Ni1 Pt2 Ti1 [P4/mmm, tetragonal], element: Ni
functional: r²SCAN, with a core hole
mean EB(Ni 2p3/2) with the core hole included: 852.47 eV
ΔEB of Ni 2p3/2 (max − min over sites): 0.00 eV

In1 Ni4 Y1 [F-43m, cubic], element: Ni
functional: r²SCAN, with a core hole
mean EB(Ni 2p3/2) with the core hole included: 852.21 eV
ΔEB of Ni 2p3/2 (max − min over sites): 0.00 eV

Ni1 P1 Sr1 [P6_3/mmc, hexagonal], element: Ni
functional: r²SCAN, with a core hole
mean EB(Ni 2p3/2) with the core hole included: 852.05 eV
ΔEB of Ni 2p3/2 (max − min over sites): 0.00 eV

NdNi4B [P6/mmm]
functional: r²SCAN, with a core hole
mean EB(Ni 2p3/2) with the core hole included: 852.56 eV
ΔEB of Ni 2p3/2 (max − min over sites): 0.92 eV

L12 Ni3Ge [Pm-3m], element: Ni
functional: r²SCAN, with a core hole
mean EB(Ni 2p3/2) with the core hole included: 852.28 eV
ΔEB of Ni 2p3/2 (max − min over sites): 0.00 eV